Relaxed structures from a DFT study of cyclo[CH(O)CH2CH2CHCHCH2CH2CH] adsorbed on Rh(100)

They can include metastable forms and reference structures, such as a clean host or a free molecule. Learned potentials proposed many of the starting structures, and made any amorphous part.

A slab (C8H12ORh80), relaxed in rev-vdW-DF2 with the first 48 atoms held:
101
Lattice="10.7803 0 0 0 10.7803 0 0 0 25" pbc="T T F"
Rh 0 0 6
Rh 2.695 0 6
Rh 5.39 0 6
Rh 8.085 0 6
Rh 0 2.695 6
Rh 2.695 2.695 6
Rh 5.39 2.695 6
Rh 8.085 2.695 6
Rh 0 5.39 6
Rh 2.695 5.39 6
Rh 5.39 5.39 6
Rh 8.085 5.39 6
Rh 0 8.085 6
Rh 2.695 8.085 6
Rh 5.39 8.085 6
Rh 8.085 8.085 6
Rh 1.347 1.347 7.906
Rh 4.043 1.347 7.906
Rh 6.738 1.347 7.906
Rh 9.433 1.347 7.906
Rh 1.347 4.043 7.906
Rh 4.043 4.043 7.906
Rh 6.738 4.043 7.906
Rh 9.433 4.043 7.906
Rh 1.347 6.738 7.906
Rh 4.043 6.738 7.906
Rh 6.738 6.738 7.906
Rh 9.433 6.738 7.906
Rh 1.347 9.433 7.906
Rh 4.043 9.433 7.906
Rh 6.738 9.433 7.906
Rh 9.433 9.433 7.906
Rh 0 0 9.811
Rh 2.695 0 9.811
Rh 5.39 0 9.811
Rh 8.085 0 9.811
Rh 0 2.695 9.811
Rh 2.695 2.695 9.811
Rh 5.39 2.695 9.811
Rh 8.085 2.695 9.811
Rh 0 5.39 9.811
Rh 2.695 5.39 9.811
Rh 5.39 5.39 9.811
Rh 8.085 5.39 9.811
Rh 0 8.085 9.811
Rh 2.695 8.085 9.811
Rh 5.39 8.085 9.811
Rh 8.085 8.085 9.811
Rh 4.031 1.342 11.744
Rh 6.735 1.333 11.723
Rh 9.441 1.339 11.725
Rh 1.343 4.044 11.715
Rh 4.032 4.031 11.726
Rh 6.74 4.043 11.711
Rh 9.43 4.041 11.711
Rh 4.04 6.739 11.731
Rh 6.725 6.747 11.732
Rh 9.429 6.738 11.716
Rh 1.361 6.751 11.735
Rh 6.726 9.416 11.738
Rh 9.447 9.438 11.729
Rh 1.364 1.334 11.758
Rh 1.373 9.43 11.751
Rh 4.021 9.454 11.764
Rh 8.103 0.001 13.541
Rh 5.412 2.72 13.539
Rh 8.081 2.699 13.545
Rh 10.749 2.722 13.528
Rh 2.683 5.38 13.538
Rh 5.396 5.372 13.536
Rh 8.087 5.385 13.547
Rh 10.775 5.388 13.544
Rh 8.096 8.076 13.55
Rh 10.762 8.06 13.538
Rh 5.454 0.039 13.57
Rh 2.707 2.741 13.565
Rh 5.441 8.04 13.627
Rh 2.641 8.088 13.614
Rh 10.757 10.76 13.596
Rh 2.774 0.087 13.995
O 3.996 8.069 15.167
H 5.459 10.265 15.224
H 0.163 0.172 15.402
H 1.388 2.095 15.455
C 4.294 10.484 15.469
C 1.304 10.741 15.543
C 2.012 1.208 15.703
H 1.015 8.657 15.817
H 5.01 1.655 15.992
C 4.006 9.126 16.123
C 1.407 9.504 16.419
C 4.393 0.869 16.463
C 3.024 1.466 16.801
H 4.862 8.898 16.799
H 3.123 2.553 16.944
C 2.763 9.109 17.019
H 0.691 9.612 17.257
H 4.937 0.551 17.374
H 2.668 8.086 17.419
H 2.628 1.063 17.749
H 2.995 9.749 17.884

A slab (C8H12ORh80), relaxed in rev-vdW-DF2 with the first 48 atoms held:
101
Lattice="10.7803 0 0 0 10.7803 0 0 0 25" pbc="T T F"
Rh 0 0 6
Rh 2.695 0 6
Rh 5.39 0 6
Rh 8.085 0 6
Rh 0 2.695 6
Rh 2.695 2.695 6
Rh 5.39 2.695 6
Rh 8.085 2.695 6
Rh 0 5.39 6
Rh 2.695 5.39 6
Rh 5.39 5.39 6
Rh 8.085 5.39 6
Rh 0 8.085 6
Rh 2.695 8.085 6
Rh 5.39 8.085 6
Rh 8.085 8.085 6
Rh 1.347 1.347 7.906
Rh 4.043 1.347 7.906
Rh 6.738 1.347 7.906
Rh 9.433 1.347 7.906
Rh 1.347 4.043 7.906
Rh 4.043 4.043 7.906
Rh 6.738 4.043 7.906
Rh 9.433 4.043 7.906
Rh 1.347 6.738 7.906
Rh 4.043 6.738 7.906
Rh 6.738 6.738 7.906
Rh 9.433 6.738 7.906
Rh 1.347 9.433 7.906
Rh 4.043 9.433 7.906
Rh 6.738 9.433 7.906
Rh 9.433 9.433 7.906
Rh 0 0 9.811
Rh 2.695 0 9.811
Rh 5.39 0 9.811
Rh 8.085 0 9.811
Rh 0 2.695 9.811
Rh 2.695 2.695 9.811
Rh 5.39 2.695 9.811
Rh 8.085 2.695 9.811
Rh 0 5.39 9.811
Rh 2.695 5.39 9.811
Rh 5.39 5.39 9.811
Rh 8.085 5.39 9.811
Rh 0 8.085 9.811
Rh 2.695 8.085 9.811
Rh 5.39 8.085 9.811
Rh 8.085 8.085 9.811
Rh 4.041 1.346 11.748
Rh 9.419 1.348 11.721
Rh 1.338 1.363 11.73
Rh 6.746 1.35 11.743
Rh 1.348 4.033 11.746
Rh 4.041 4.033 11.748
Rh 9.428 4.054 11.73
Rh 1.352 6.735 11.722
Rh 4.043 6.733 11.726
Rh 6.73 6.729 11.719
Rh 9.429 6.741 11.723
Rh 1.353 9.435 11.74
Rh 4.033 9.436 11.746
Rh 6.731 9.434 11.727
Rh 9.434 9.428 11.729
Rh 6.748 4.024 11.753
Rh 0.007 5.414 13.541
Rh 8.081 5.405 13.548
Rh 8.08 8.07 13.544
Rh 10.759 0.036 13.574
Rh 0.031 2.714 13.575
Rh 2.66 2.661 13.631
Rh 5.393 2.692 13.561
Rh 2.697 5.398 13.557
Rh 5.385 5.388 13.559
Rh 2.695 8.066 13.554
Rh 5.388 8.08 13.553
Rh 10.779 8.085 13.551
Rh 8.064 10.74 13.563
Rh 2.646 10.77 13.623
Rh 5.384 10.768 13.553
Rh 8.036 2.685 13.65
O 9.508 2.633 15.149
C 10.107 0.248 15.537
H 9.088 10.536 15.456
C 2.522 0.471 15.708
C 2.437 1.924 15.686
H 3.585 0.156 15.78
H 3.454 2.372 15.752
H 1.224 3.692 15.916
H 0.077 9.073 15.902
C 9.838 1.641 16.13
C 0.171 10.074 16.374
C 1.448 2.771 16.485
H 2.177 9.363 16.602
C 1.683 10.349 16.607
H 8.932 1.539 16.766
C 0.14 2.213 17.058
H 2.023 3.14 17.359
H 10.476 9.958 17.372
H 10.445 3.056 17.587
H 1.82 10.735 17.635
H 0.342 1.455 17.831

A slab (C8H12ORh80), relaxed in rev-vdW-DF2 with the first 48 atoms held:
101
Lattice="10.7803 0 0 0 10.7803 0 0 0 25" pbc="T T F"
Rh 0 0 6
Rh 2.695 0 6
Rh 5.39 0 6
Rh 8.085 0 6
Rh 0 2.695 6
Rh 2.695 2.695 6
Rh 5.39 2.695 6
Rh 8.085 2.695 6
Rh 0 5.39 6
Rh 2.695 5.39 6
Rh 5.39 5.39 6
Rh 8.085 5.39 6
Rh 0 8.085 6
Rh 2.695 8.085 6
Rh 5.39 8.085 6
Rh 8.085 8.085 6
Rh 1.347 1.347 7.906
Rh 4.043 1.347 7.906
Rh 6.738 1.347 7.906
Rh 9.433 1.347 7.906
Rh 1.347 4.043 7.906
Rh 4.043 4.043 7.906
Rh 6.738 4.043 7.906
Rh 9.433 4.043 7.906
Rh 1.347 6.738 7.906
Rh 4.043 6.738 7.906
Rh 6.738 6.738 7.906
Rh 9.433 6.738 7.906
Rh 1.347 9.433 7.906
Rh 4.043 9.433 7.906
Rh 6.738 9.433 7.906
Rh 9.433 9.433 7.906
Rh 0 0 9.811
Rh 2.695 0 9.811
Rh 5.39 0 9.811
Rh 8.085 0 9.811
Rh 0 2.695 9.811
Rh 2.695 2.695 9.811
Rh 5.39 2.695 9.811
Rh 8.085 2.695 9.811
Rh 0 5.39 9.811
Rh 2.695 5.39 9.811
Rh 5.39 5.39 9.811
Rh 8.085 5.39 9.811
Rh 0 8.085 9.811
Rh 2.695 8.085 9.811
Rh 5.39 8.085 9.811
Rh 8.085 8.085 9.811
Rh 1.341 1.338 11.719
Rh 4.043 1.349 11.747
Rh 6.747 1.358 11.744
Rh 9.417 1.365 11.749
Rh 1.368 4.025 11.741
Rh 6.72 4.016 11.747
Rh 9.441 4.039 11.735
Rh 4.04 4.052 11.729
Rh 1.349 6.733 11.719
Rh 4.053 6.74 11.733
Rh 6.746 6.721 11.746
Rh 9.425 6.725 11.735
Rh 1.343 9.427 11.711
Rh 4.043 9.431 11.725
Rh 6.729 9.444 11.735
Rh 9.431 9.432 11.718
Rh 0.013 2.688 13.547
Rh 0.02 5.398 13.542
Rh 0.003 8.086 13.55
Rh 2.693 8.081 13.546
Rh 5.389 8.082 13.55
Rh 8.089 8.098 13.548
Rh 2.663 10.739 13.529
Rh 8.104 10.764 13.547
Rh 2.651 2.709 13.603
Rh 8.081 2.662 13.633
Rh 2.694 5.417 13.552
Rh 5.406 5.353 13.604
Rh 8.105 5.456 13.615
Rh 5.402 10.73 13.596
Rh 10.777 10.775 13.55
Rh 5.377 2.716 13.686
O 8.011 4.102 15.159
H 3.163 1.761 15.299
H 4.995 0.471 15.361
C 5.274 1.591 15.443
C 4.083 2.42 15.46
C 5.75 5.059 15.658
H 5.985 6.143 15.738
H 7.329 1.29 15.867
H 3.692 5.519 15.929
C 7.01 4.317 16.163
C 6.448 1.707 16.397
C 4.441 4.858 16.413
C 3.828 3.453 16.547
H 2.738 3.58 16.63
H 7.49 5.043 16.856
C 6.837 3.057 17.021
H 6.269 1.007 17.238
H 4.553 5.276 17.436
H 7.813 2.888 17.506
H 4.145 2.996 17.501
H 6.147 3.322 17.836

A slab (C8H12ORh80), relaxed in rev-vdW-DF2 with the first 48 atoms held:
101
Lattice="10.7803 0 0 0 10.7803 0 0 0 25" pbc="T T F"
Rh 0 0 6
Rh 2.695 0 6
Rh 5.39 0 6
Rh 8.085 0 6
Rh 0 2.695 6
Rh 2.695 2.695 6
Rh 5.39 2.695 6
Rh 8.085 2.695 6
Rh 0 5.39 6
Rh 2.695 5.39 6
Rh 5.39 5.39 6
Rh 8.085 5.39 6
Rh 0 8.085 6
Rh 2.695 8.085 6
Rh 5.39 8.085 6
Rh 8.085 8.085 6
Rh 1.347 1.347 7.906
Rh 4.043 1.347 7.906
Rh 6.738 1.347 7.906
Rh 9.433 1.347 7.906
Rh 1.347 4.043 7.906
Rh 4.043 4.043 7.906
Rh 6.738 4.043 7.906
Rh 9.433 4.043 7.906
Rh 1.347 6.738 7.906
Rh 4.043 6.738 7.906
Rh 6.738 6.738 7.906
Rh 9.433 6.738 7.906
Rh 1.347 9.433 7.906
Rh 4.043 9.433 7.906
Rh 6.738 9.433 7.906
Rh 9.433 9.433 7.906
Rh 0 0 9.811
Rh 2.695 0 9.811
Rh 5.39 0 9.811
Rh 8.085 0 9.811
Rh 0 2.695 9.811
Rh 2.695 2.695 9.811
Rh 5.39 2.695 9.811
Rh 8.085 2.695 9.811
Rh 0 5.39 9.811
Rh 2.695 5.39 9.811
Rh 5.39 5.39 9.811
Rh 8.085 5.39 9.811
Rh 0 8.085 9.811
Rh 2.695 8.085 9.811
Rh 5.39 8.085 9.811
Rh 8.085 8.085 9.811
Rh 1.353 1.347 11.71
Rh 4.038 1.346 11.711
Rh 6.738 1.346 11.718
Rh 9.429 1.349 11.719
Rh 1.339 4.05 11.729
Rh 4.052 4.051 11.726
Rh 6.752 4.052 11.733
Rh 9.419 4.056 11.742
Rh 1.325 6.734 11.742
Rh 4.039 6.732 11.729
Rh 9.419 6.742 11.741
Rh 1.338 9.424 11.727
Rh 4.056 9.42 11.728
Rh 6.755 9.418 11.749
Rh 9.42 9.428 11.743
Rh 6.752 6.747 11.76
Rh 0.007 0.021 13.534
Rh 2.696 0.005 13.548
Rh 5.385 0.025 13.543
Rh 8.081 0.02 13.548
Rh 0.002 2.671 13.535
Rh 2.694 2.686 13.549
Rh 5.387 2.672 13.536
Rh 8.085 2.689 13.547
Rh 2.694 5.38 13.542
Rh 2.692 8.09 13.543
Rh 5.348 5.318 13.591
Rh 0.018 5.36 13.606
Rh 0.074 8.099 13.578
Rh 5.324 8.144 13.589
Rh 8.079 5.413 13.762
Rh 7.957 8.087 13.791
O 9.573 8.086 15.123
H 5.528 5.596 15.336
H 10.45 5.164 15.409
C 6.691 5.859 15.354
C 6.767 7.355 15.437
H 5.684 7.781 15.373
C 9.374 5.622 15.49
H 8.813 3.622 16.027
C 9.595 7.037 16.095
H 6.599 4.014 16.446
C 8.673 4.642 16.432
C 7.163 4.957 16.512
H 10.619 7.035 16.517
H 7.329 9.09 16.551
C 7.288 8.003 16.719
C 8.653 7.495 17.213
H 9.14 4.641 17.438
H 6.889 5.418 17.479
H 6.541 7.845 17.521
H 9.158 8.321 17.738
H 8.542 6.687 17.95

A slab (C8H12ORh80), relaxed in rev-vdW-DF2 with the first 48 atoms held:
101
Lattice="10.7803 0 0 0 10.7803 0 0 0 25" pbc="T T F"
Rh 0 0 6
Rh 2.695 0 6
Rh 5.39 0 6
Rh 8.085 0 6
Rh 0 2.695 6
Rh 2.695 2.695 6
Rh 5.39 2.695 6
Rh 8.085 2.695 6
Rh 0 5.39 6
Rh 2.695 5.39 6
Rh 5.39 5.39 6
Rh 8.085 5.39 6
Rh 0 8.085 6
Rh 2.695 8.085 6
Rh 5.39 8.085 6
Rh 8.085 8.085 6
Rh 1.347 1.347 7.906
Rh 4.043 1.347 7.906
Rh 6.738 1.347 7.906
Rh 9.433 1.347 7.906
Rh 1.347 4.043 7.906
Rh 4.043 4.043 7.906
Rh 6.738 4.043 7.906
Rh 9.433 4.043 7.906
Rh 1.347 6.738 7.906
Rh 4.043 6.738 7.906
Rh 6.738 6.738 7.906
Rh 9.433 6.738 7.906
Rh 1.347 9.433 7.906
Rh 4.043 9.433 7.906
Rh 6.738 9.433 7.906
Rh 9.433 9.433 7.906
Rh 0 0 9.811
Rh 2.695 0 9.811
Rh 5.39 0 9.811
Rh 8.085 0 9.811
Rh 0 2.695 9.811
Rh 2.695 2.695 9.811
Rh 5.39 2.695 9.811
Rh 8.085 2.695 9.811
Rh 0 5.39 9.811
Rh 2.695 5.39 9.811
Rh 5.39 5.39 9.811
Rh 8.085 5.39 9.811
Rh 0 8.085 9.811
Rh 2.695 8.085 9.811
Rh 5.39 8.085 9.811
Rh 8.085 8.085 9.811
Rh 6.724 1.343 11.741
Rh 1.344 1.353 11.729
Rh 9.411 1.351 11.743
Rh 1.357 4.035 11.726
Rh 4.056 4.034 11.733
Rh 6.724 4.03 11.742
Rh 9.425 4.035 11.729
Rh 1.343 6.739 11.711
Rh 4.043 6.739 11.718
Rh 6.734 6.736 11.719
Rh 9.438 6.738 11.71
Rh 1.361 9.445 11.728
Rh 4.06 9.448 11.749
Rh 6.725 9.438 11.743
Rh 9.424 9.441 11.727
Rh 4.056 1.338 11.759
Rh -0.001 2.705 13.542
Rh 2.692 5.413 13.535
Rh 5.39 5.396 13.546
Rh 8.087 5.414 13.535
Rh 10.779 5.399 13.549
Rh 0.001 8.08 13.548
Rh 2.69 8.061 13.543
Rh 5.386 8.065 13.548
Rh 8.092 8.064 13.534
Rh 10.777 10.776 13.543
Rh 8.103 2.725 13.605
Rh 2.653 2.768 13.591
Rh 2.628 10.721 13.589
Rh 8.159 10.767 13.578
Rh 5.385 2.672 13.763
Rh 5.261 10.779 13.789
O 6.877 10.778 15.123
H 2.828 2.487 15.335
H 2.985 0.301 15.37
C 4.069 0.729 15.434
C 3.992 2.225 15.353
H 7.75 2.918 15.412
C 6.675 2.46 15.494
H 6.117 4.458 16.04
C 6.897 1.044 16.096
C 5.974 3.438 16.439
H 3.902 4.07 16.446
H 7.921 1.046 16.52
C 4.463 3.125 16.513
H 4.629 9.772 16.544
C 4.588 0.078 16.715
C 5.953 0.585 17.212
H 6.436 3.432 17.446
H 3.84 0.233 17.516
H 4.185 2.665 17.478
H 6.457 10.538 17.735
H 5.841 1.391 17.949
